First-principles data

Task: estimate the HSE06 on r2SCAN geometries result for an O atom (bonded to 1 In, 1 Ga and 1 Zn; 3.96 Å from the defect) at an O vacancy (charge +2; the missing O was bonded to 1 In and 3 Zn; nearest metals In at 2.0 Å, Zn at 2.0 Å, Zn at 2.3 Å, Zn at 3.1 Å and Zn at 3.2 Å) in low-density non-crystalline InGaZnO₄ (mass density 4.75 g/cm³) (remark: such values missed their lab check; a learned potential made the glass).
Answer: quadrupole coupling C_Q of ¹⁷O 4.10 MHz